monoclinic RbFeZrSe3 (P21/m, no. 11)
functional: r2SCAN+rVV10
net magnetization: 0.00 μB/atom

monoclinic CrVCl4 (C2/c, no. 15)
functional: r2SCAN+U
net magnetization: 0.00 μB/atom

monoclinic CsTlCuCl6 (C2, no. 5)
functional: r2SCAN+rVV10
net magnetization: 0.11 μB/atom

Li2PbUBr8 (P-1)
functional: r2SCAN+U
net magnetization: 0.17 μB/atom

monoclinic Rb4N2Cl3 (C2/c, no. 15)
functional: r2SCAN+rVV10
net magnetization: 0.11 μB/atom

C32H34N4O2 (P-1)
functional: r2SCAN+rVV10
net magnetization: 0.00 μB/atom

triclinic C16H20Cl2FeMnN6O2 (P-1, no. 2)
functional: r2SCAN+rVV10
net magnetization: 0.10 μB/atom

cubic Ba4CrTa3O12 (Im-3m, no. 229)
functional: r2SCAN+U
net magnetization: 0.05 μB/atom

AgIr3O9 (P21/m)
functional: r2SCAN
net magnetization: 0.00 μB/atom

tetragonal ordered Ba3In0.5Ga0.5 (I4/mmm, no. 139)
functional: r2SCAN
net magnetization: 0.00 μB/atom

orthorhombic Y5AlBi2 (Pbam, no. 55)
functional: r2SCAN+rVV10
net magnetization: 0.30 μB/atom

B1 YbAs
functional: r2SCAN
net magnetization: 0.00 μB/atom

tetragonal Zr2MnFe (P4/mmm, no. 123)
functional: r2SCAN
net magnetization: 0.85 μB/atom

tetragonal (NH4)2CuBr4·2H2O (P42/mnm, no. 136)
functional: r2SCAN+rVV10
net magnetization: 0.05 μB/atom

trigonal NiRh3Ga2 (P-3m1, no. 164)
functional: r2SCAN
net magnetization: 0.31 μB/atom

monoclinic NaLi2Fe(CO3)(PO4) (P21, no. 4)
functional: r2SCAN+U
net magnetization: 0.00 μB/atom